Computed values

| Crystal | Case | Method | Remark | Average length of the stretching bonds [Å] | Cartesian IFC between the bonded atoms in the bond direction [eV/Å²] | Proportion of the band due to the named motion [%] |
|---|---|---|---|---|---|---|
| hydroxylated (101) face of α-cristobalite SiO2 with 4.9 OH nm⁻² present as single silanols | band of the Si-O stretch of OH bonded to Si (mixed with the torsion of OH bonded to Si; 2 modes per cell) at the reacting site after the step O-H* + Hf(NEtMe)4 → O-Hf(NEtMe)3* + HNEtMe, computational cell 1.6 nm² in area | r2SCAN+rVV10 | the product may have lower forms | 1.607 | 28.6 | 45 |